First-principles data

Q: What does optB88-vdW on rev-vdW-DF2 geometries give for an ordered monolayer of the sulfonic acid C12H26O3S (R-SO3H → RSO3* + H*, R = dodecyl, H* on a surface anion) on adsorbate-free rutile-type SnO₂(110) (packing density 3.11 molecules/nm², 2 per supercell) (remark: this kind of calculation missed its lab check; sensitive to the slab's thickness; such changes were mostly too negative)?
A: The surface-dipole contribution to the work function change on coating (vacuum-level step, no band bending) is -1.49 eV.

Q: What does HSE06 on r²SCAN+rVV10 geometries give for GaN (wurtzite), Lu content 33.3% of cation sites ((0001) film biaxially strained by +1%, one Ga₃₂Lu₁₆N₄₈ SQS, P reversal in 48 f.u., lowest path found, path unconstrained)?
A: The calculated band-gap energy (at the transition state) is 2.79 eV.

Q: What does transition-state theory on r²SCAN+rVV10 give for the etch step (*Si)3SiBr + HCl(g) → (*Si)2SiBrCl + *SiH (HCl breaking the Si-Si back bond) on Si(111) with a monolayer of Br (one on each outermost Si atom) (simulation box with 1.15 nm² in-plane area) (remark: this method missed its lab check on barriers)?
A: The decadic logarithm of the barrier-crossing frequency per vacant site in s⁻¹ from the gas at 1 Torr and 25 °C is -57.5, the decadic logarithm of the barrier-crossing frequency per vacant site in s⁻¹ from the gas at 1 Torr and 250 °C is -31.9, the decadic logarithm of the barrier-crossing frequency per vacant site in s⁻¹ from the gas at 1 Torr and 600 °C is -18.2, the log10 k (k in s⁻¹, reaction from the adsorbed state, 25 °C) is -51.7 and the log10 k (k in s⁻¹, reaction from the adsorbed state, 250 °C) is -25.1.

Q: What does r2SCAN meta-GGA give for an O atom (bonded to 3 In and 1 Zn; to 3 In without the defect; 3.28 Å from the defect) at interstitial H (charge -1; as a hydroxyl; nearest metals Ga at 2.5 Å, In at 2.7 Å, Ga at 2.7 Å, In at 2.9 Å and Ga at 3.1 Å) in a-InGaZnO (In:Ga:Zn = 3:1:1) (remark: not checked against measurements; a learned potential made the glass; it may ionize in a larger cell; metals trap two of the electrons, and in HSE06 such forms are almost never as stable as charge +1; includes a lasting rearrangement of the glass; without the cell's charged background, about 0.2 eV higher per unit of positive charge; with the core hole its sign may differ)?
A: The O 1s BE shift (initial state only) vs. mean O BE of the defect-free film is -0.55 eV and the ΔEB(O 1s, initial state) with respect to the same site in the defect-free cell is 0.10 eV.

Q: What does HSE06 hybrid DFT give for a pair made of Mg at the Al position and Ga at the Al position in corundum (Al₂O₃) (charge 0, spin 1/2, about C1 symmetry, nucleus: Ga with 5 O at 1.84 to 2.08 Å, part of the defect, 2.33 Å from the atom with the most spin) (remark: the isotropic part lacks core polarization)?
A: The ⁶⁹Ga A-tensor eigenvalue of least magnitude is -61.1 MHz, the ⁶⁹Ga A-tensor eigenvalue of intermediate magnitude is -66.8 MHz and the gallium-69 hyperfine parameter along the principal axis of strongest coupling is -67.1 MHz.

Q: What does PBEsol on r²SCAN+rVV10 geometries give for a ferroelectric Pca2_1 Hf₀.₅Zr₀.₅O₂(001) film sandwiched between Ti-terminated TiN(111) electrodes under short-circuit conditions (8 cation planes thick, ordered alloy, rock-salt TiN strained to fit the film, abrupt single-domain model, polarization counted from cubic fluorite, with 1/6 O added for each outermost cation at its top interface) (remark: not checked against measurements; sensitive to spin; such voltages were far off in lab checks, mostly with the wrong sign)?
A: The built-in voltage Vbi (top minus bottom electron barrier, D = 0) is 0.13 V.

Task: estimate the r2SCAN meta-GGA result for a Zn atom (bonded to 4 O; 3.23 Å from the defect) at an O vacancy (charge 0; the missing O was bonded to 2 In and 2 Zn; nearest metals Zn at 1.4 Å, In at 1.8 Å, Zn at 2.3 Å, In at 3.1 Å and Zn at 3.2 Å) in amorphous In-Ga-Zn oxide (In:Ga:Zn = 1:3:2) (remark: not checked against measurements; a learned potential made the glass; with the core hole its sign may differ).
Answer: Zn 1s BE shift (initial state only) vs. mean Zn BE of the defect-free film 0.32 eV and ΔEB(Zn 1s, initial state) with respect to the same site in the defect-free cell -0.11 eV

Task: estimate the r2SCAN meta-GGA result for a Zn atom (bonded to 4 O; 3.63 Å from the defect) at an O vacancy with one H 3.5 Å away (charge -1; as H on metal; the missing O was bonded to 2 Ga and 1 Zn; the metals nearest to the vacant site are Ga at 1.3 Å, Ga at 1.8 Å, Zn at 2.1 Å, Ga at 3.2 Å and Ga at 3.5 Å) in amorphous GaZnO_x (Ga/Zn = 2/1) (remark: such values missed their lab check; a learned potential made the glass; metals trap two of the electrons; the sign means little, as η is near 1).
Answer: ⁶⁷Zn quadrupole coupling C_Q (eQV_zz/h) -20.6 MHz and electric-field-gradient (EFG) asymmetry η 0.94

Task: estimate the HSE06 + transition-state theory with a kT/h prefactor result for a Si3≡C• dangling bond near the SiO₂/4H-SiC polar-face interfaces, model 2 (0.8 Å into the 4H-SiC from interface 2, the C face, (000-1), of 4H-SiC against SiO2, total charge 0, reaction: C• + H2 → C-H + H) (remark: one path at one site in one model; this method missed its lab check).
Answer: common logarithm of the zero-point-corrected back-reaction rate in s⁻¹ at 125 °C 10.6 and common logarithm of the zero-point-corrected back-reaction rate in s⁻¹ at 400 °C 11.7

Task: estimate the r²SCAN+rVV10 result for the reaction Al(CH3)3(g) → Al(CH3)2* + CH3* (dissociative adsorption; Al(CH3)2 goes to the N atom and CH3 to the In atom) at two top atoms that face each other across a trough (bare In and bare N) on InN(101̄0) clean surface (slab model with a 1.61 nm² lateral cell) (remark: not checked against measurements).
Answer: precursor-state adsorption energy before reaction (negative = bound) -2.54 eV and reaction energy from separated reactants to product -2.54 eV

Q: What does PBEsol on HSE06 geometries give for a pair made of a missing O atom and Nb at the Zr position in monoclinic ZrO₂ (charge -2, spin 1/2, on the O site with 4 Zr at a mean 2.21 Å, about C1 symmetry, nucleus: Zr with 6 O at 2.02 to 2.35 Å, 3.13 Å from the atom with the most spin) (remark: hardly checked against measurements for such a metal; the isotropic part lacks core polarization)?
A: The axial hyperfine parameter b of ⁹¹Zr (defined by A∥ = a + 2b) is -0.90 MHz.

Task: estimate the PBEsol on r²SCAN geometries result for Co at the Mo position in Mo₃Al (Pm3̄n, No. 223) (remark: not checked against measurements).
Answer: heat of solution of cobalt (references: bulk Co and bulk Mo) 1.05 eV

Q: What does rev-vdW-DF2 give for a lone Y ad-atom directly on RuAl(110), with no layer in between?
A: The minimum adatom–Ru distance at the TS of the lowest-barrier hop is 2.32 angstrom, the height above the topmost atom of the clean surface at the saddle point of the lowest-barrier hop is 2.17 angstrom, the Bader charge at the transition state of the lowest-barrier hop is 1.17 e and the adatom spin moment magnitude (Hirshfeld) at the lowest-barrier hopping saddle point is 0.00 μB.

Q: What does r²SCAN+rVV10 with HSE06 band edges give for Au in an interstitial position in cristobalite-like GeSe₂ (I4̄2d, No. 122) (μi = μi(pure element) for every species) (remark: a lower state may be missing; not checked against measurements)?
A: The formation energy for EF in the middle of the band gap is 0.81 eV and the defect charge state q (EF at midgap) is 1 e.

Task: estimate the RPBE on r²SCAN geometries result for Nb diffusion via vacancies in HfC (Fm3̄m, No. 225) (substitutional on the Hf site, paired with V_Hf) (remark: not checked against measurements).
Answer: solute–vacancy binding energy (positive = attractive) 0.26 eV

Q: What does r²SCAN+rVV10 give for Pca2₁ Hf₀.₇₅Zr₀.₂₅O₂ with 3.12% Sr on cation sites, compensated by vacancies on 1.56% of O sites (zero external stress, single Hf₂₃Zr₈SrO₆₃ SQS cell, concerted ferroelectric switching via tetragonal geometry) (remark: this method missed its lab check; real films switch at far lower fields)?
A: The intrinsic coercive field from the maximum slope of the switching path, forward is 13.5 MV/cm and the intrinsic switching field from the maximum slope of the energy path, backward is 10.3 MV/cm.

Q: What does r²SCAN+rVV10//rev-vdW-DF2 give for the reaction Mo(CH2CHCH2)Cp(CO)2* → Mo(cyclo[CCHCHCHCH])(CH2CHCH2)(CO)2* + H* on Mo(321) precovered with 6.6 CO per nm² (slab area 1.67 × 10⁻¹⁴ cm² per cell) (remark: the same calculation in rev-vdW-DF2 missed its lab check on clean surfaces' barriers; an adsorbate's ring lies on the surface, and has nearly left its metal; the barrier may be far too high, as the path may not begin at the reactant's lowest pose; the barrier may be too low, as DFT didn't follow the whole path)?
A: The forward activation barrier from the adsorbed reactant is 1.49 eV.

Q: What does r2SCAN meta-GGA give for Ta at the Nb position in Nb₂N (P3̄1m, No. 162) (remark: not checked against measurements)?
A: The heat of solution of tantalum (references: bulk Ta and bulk Nb) is 0.01 eV.

Task: estimate the r²SCAN+rVV10 result for the band of the antisymmetric C-H stretch of CH3 bonded to Si (6 modes per cell) at the reacting site before the step O-SiMe3* + Sn(NMe2)4 → O-Sn(NMe2)3* + SiMe3(NMe2) (earlier: SiMe3(NMe2) binds at O-H and loses NMe2 as HNMe2) on Q³ α-cristobalite SiO₂(101) surface (4.9 SiOH nm⁻²) (computational cell 1.6 nm² in area) (remark: such values missed their lab check in r2SCAN+rVV10).
Answer: harmonic wavenumber of the lowest mode in the band 3089 1/cm, ω_harm (highest mode of the band) 3098 1/cm, ω_harm for an E-field along the surface normal 3097 1/cm and harmonic vibrational wavenumber for polarisation in the surface plane 3091 1/cm

Task: estimate the HSE06 on r²SCAN geometries result for an O atom (bonded to 1 In, 1 Ga and 1 Zn; 3.26 Å from the defect) at an O vacancy holding one H (charge -1; as H on metal; the missing O was bonded to 1 In, 2 Ga and 1 Zn; nearest metals Zn at 2.1 Å, In at 2.2 Å, Ga at 2.2 Å, Ga at 2.8 Å and Zn at 3.1 Å) in amorphous In-Ga-Zn oxide (In:Ga:Zn = 1:4:1) (remark: such values missed their lab check; a learned potential made the glass; it may ionize in a larger cell; metals trap two of the electrons, and in HSE06 such forms are almost never as stable as charge +1).
Answer: ¹⁷O quadrupole coupling constant (C_Q) 4.54 MHz

Task: estimate the PBEsol on HSE06 geometries result for interstitial Co in zinc-blende SiGe (F-43m) (an ordered alloy, charge +1, spin 1, about Td symmetry, nucleus: Ge with 4 Si at 2.40 to 2.44 Å and 1 Co at 2.81 Å, 2.81 Å from the atom with the most spin, mean of 6 alike).
Answer: atomic spin population (Voronoi partitioning) 0.008 electrons

Q: What does PBE0-D3(BJ)/SMD//B3LYP-D4 give for H₂F₃⁻-induced rupture of the Si–O linkage of Si(OH)₂F-OH in aqueous medium (microsolvated by 3 extra waters, 1 mol/L etchant, associative route) (remark: this method missed its lab check)?
A: The ΔGRC relative to isolated reactants (T = 25 °C) is -4.3 kJ/mol, the activation free energy from the separated reactants to the first transition state (Si–F bond formation) at 25 °C is 34.6 kJ/mol, the Gibbs free energy of the first intermediate (adduct) relative to the separated reactants at 25 °C is 4.0 kJ/mol, the Gibbs free energy change from the isolated reactants to the second transition state (involving 3 H transfers) at 25 °C is 19.0 kJ/mol, the G(INT2, adduct) − G(separated reactants) at 25 °C is 12.5 kJ/mol and the free energy at 25 °C of the third activated complex (cleavage of the Si-O bond) with the separated reactants taken as zero is 23.3 kJ/mol.

Task: estimate the r²SCAN on HSE06 geometries result for Pd at the Ti position in rutile TiO₂ (charge +2, spin 1, about Cs symmetry, nucleus: Ti with 6 O at 1.81 to 2.14 Å, 2.14 Å from the atom with the most spin) (remark: hardly checked against measurements for such a metal; a lower, rearranged state exists; in a test radical the isotropic part was over 25% off the all-electron value).
Answer: ⁴⁷Ti isotropic hyperfine coupling constant 3.59 MHz and A_dip(⁴⁷Ti) (A∥ = A_iso + 2A_dip) -0.04 MHz

Q: What does r2SCAN meta-GGA give for an O atom (bonded to 2 In, 1 Ga and 1 Zn; 3.04 Å from the defect) at an O vacancy (charge 0; the missing O was bonded to 2 In, 1 Ga and 1 Zn; nearest metals In at 1.7 Å, Zn at 1.9 Å, Ga at 2.1 Å, In at 2.7 Å and Zn at 3.7 Å) in a-InGaZnO (In:Ga:Zn = 2:1:3) (remark: such values missed their lab check; a learned potential made the glass)?
A: The ¹⁷O quadrupole coupling constant (C_Q) is -3.65 MHz and the electric-field-gradient (EFG) asymmetry η is 0.49.